When tantalum digermanide (TaGe2) (space group I4/mmm) is calculated with DFT (PBEsol), the lowest zone-center optical phonon frequency (negative if imaginary) is 166.7 cm-1.
We ran DFT (PBEsol) on SiGeO4 (space group Cc) (+1.6% biaxial strain in the (001) plane, other dimensions held) and found that its lowest zone-center optical phonon frequency (negative if imaginary) is 33.50 cm-1, its orientationally averaged electronic relative permittivity ε_r,∞ is 2.450 and its long-wavelength index of refraction (isotropic average) is 1.565.
When Au2TlY (space group Fm-3m) is calculated with DFT (r2SCAN), the lowest zone-center optical phonon frequency (negative if imaginary) is 67.01 cm-1.
We ran DFT (r2SCAN) on BaN2Zr (space group P4/nmm) and found that its lowest zone-center optical phonon frequency (negative if imaginary) is 77.95 cm-1, its average κ_L at 300 K is 5.608 W/(m·K), its κ_L (⊥ c, 300 K) is 6.333 W/(m·K) and its average κ_L at 300 K (isotopically pure) is 5.640 W/(m·K).
When Si (space group Ia-3) (at 2 GPa) is calculated with DFT (LDA), the lowest zone-center optical phonon frequency (negative if imaginary) is 147.9 cm-1.
We ran DFT (PBEsol) on AgSn (space group P2_1/m) and found that its lowest zone-center optical phonon frequency (negative if imaginary) is 47.97 cm-1.
We ran BLYP on CaCu4In (space group F-43m) (+1.5% uniaxial strain along [001]) and found that its lowest zone-center optical phonon frequency (negative if imaginary) is 90.96 cm-1.
When VS2 (space group P63/mmc) is calculated with r2SCAN+D3(BJ), the lowest zone-center optical phonon frequency (negative if imaginary) is 27.42 cm-1.
We ran DFT (r2SCAN) on TiRh4Al3 (space group I4/mmm) and found that its lowest zone-center optical phonon frequency (negative if imaginary) is 137.3 cm-1.
When AlCo2Sc (space group Fm-3m) (constrained to the ScCo2Sn lattice) is calculated with PET-OMat-S (machine-learned potential), the lowest zone-center optical phonon frequency (negative if imaginary) is 162.1 cm-1.
When PdPtSn2S8 (space group P-1) (+3.6% biaxial strain in the (100) plane) is calculated with HSE06+D3(BJ), the lowest zone-center optical phonon frequency (negative if imaginary) is 76.27 cm-1.
We ran DFT (PBEsol) on rock-salt yttrium mononitride (ε_biax = +0.5% in the (001) plane) and found that its lowest zone-center optical phonon frequency (negative if imaginary) is 169.5 cm-1.
When CdGa2N8P2Zn3 (space group P1) is calculated with DFT (r2SCAN), the lowest zone-center optical phonon frequency (negative if imaginary) is 106.3 cm-1.
When ITeY (space group P4/nmm) is calculated with vdW-DF2, the lowest zone-center optical phonon frequency (negative if imaginary) is -50.91 cm-1.
We ran DFT (r2SCAN) on Hf5Zn (space group P-62m) and found that its lowest zone-center optical phonon frequency (negative if imaginary) is 69.51 cm-1.
When L12 PtNi3 (space group Pm-3m) (+2% biaxial strain in the (110) plane, other dimensions held) is calculated with DFT (r2SCAN), the lowest zone-center optical phonon frequency (negative if imaginary) is 139.4 cm-1.